{"compound": "LiNaGeF6", "space_group": "No. 149", "method": "PET-MAD-S 1.6 (machine-learned potential)", "heat of formation [eV atom⁻¹]": -2.97}
{"compound": "Mg4Pd6SbAs", "space_group": "C2/m", "method": "optB88-vdW", "remark": "doubtful: it includes the strain energy of another functional's geometry", "heat of formation [eV atom⁻¹]": -0.62}
{"compound": "ZrTiSi", "space_group": "No. 129", "method": "r2SCAN-L", "electronic density of states near the Fermi level (within about 0.2 eV) [states/eV per atom]": 0.870, "energy relative to the P-62m phase [meV/atom]": 26.60}
{"compound": "BaAuZnIn", "space_group": "No. 160", "method": "sX-LDA", "electronic density of states near the Fermi level (within about 0.2 eV) [states/eV per atom]": 0.718, "mean Fermi velocity ⟨vF⟩ [10⁵ m/s]": 4.331}